Computed values

Al2Ru7 (P-3m1, no. 164) by HSE06 hybrid DFT (remark: doubtful) => formation energy -0.1 eV atom⁻¹
Pd6WTa (Cmmm, no. 65) by HSE06 hybrid DFT => longitudinal sound velocity v_l (polycrystalline) 5.165 km/s, transverse sound velocity v_t of the polycrystalline aggregate 2.641 km/s, θ_D from the mean sound velocity 358.3 K
half-Heusler IrTiAs (F-43m, no. 216), +1% biaxial strain in the (001) plane by HSE06 hybrid DFT => theoretical band gap 1.4 eV
Al4InAs4Sb (I-4m2, no. 119), on the lattice of GaAl4As4Sb by r2SCAN meta-GGA => theoretical band gap 1.4 eV
Ta5Cu (Cmmm) by EAM (force field) => lowest q = 0 optical phonon frequency ν_opt (minus sign if imaginary) 63.06 1/cm
LiNa3Cl2I2 (C2, no. 5) by r²SCAN+D3(BJ) => ⟨ε_∞⟩ 2.465, orientationally averaged refractive index in the long-wavelength limit 1.570
FeY3Sb (Pm-3m, no. 221) by HSEsol => θ_D from the mean sound velocity 255.9 K
Al7Sr2Mg (P-4m2, no. 115), on the lattice of MgLa2Al7 by DFT-LDA (remark: doubtful) => density of states within about 0.2 eV of the Fermi energy 0.250 states/eV per atom
Zn3PdRh2 (P4/mmm, no. 123), +0.5% biaxial strain in the (100) plane by vdW-DF2 => density of states within about 0.2 eV of the Fermi energy 0.470 states/eV per atom, E_strain 0.242 meV/atom, mean in-plane stress σ_∥ (positive = tensile) 0.681 GPa
alpha-V2O5 (Pmmn), -1.5% biaxial strain in the (100) plane by r2SCAN meta-GGA => maximum first-shell O–neighbour separation r_max 1.999 angstrom, lattice strain perpendicular to the (100) planes 0.910 %
InSc3Hf5 (Fmm2, no. 42) by HSE06 hybrid DFT => volume per atom 23 Å³/atom
Pt2Ti2GeSi (P-4m2, no. 115), -1.2% biaxial strain in the (001) plane by SevenNet-l3i5 (machine-learned potential) => volume per atom 17 Å³/atom